Calculated properties

Calculations on Sr2Co2Si2C (C2/m) with r²SCAN yield a strontium 4d density of states at the Fermi energy per eV per strontium atom of 0.35, a cobalt 3d density of states at the Fermi energy per eV per cobalt atom of 0.64, a silicon 3p density of states at the Fermi energy per eV per silicon atom of 0.37 and a carbon 2p density of states at the Fermi energy per eV per carbon atom of 0.27. Calculations on CoAlOsO6 (P-31c) with r²SCAN+U yield a cobalt 3d density of states at the Fermi energy per eV per cobalt atom of 0.042, an aluminum 3p density of states at the Fermi energy per eV per aluminum atom of 0.004, an osmium 5d density of states at the Fermi energy per eV per osmium atom of 0.21 and an oxygen 2p density of states at the Fermi energy per eV per oxygen atom of 0.040.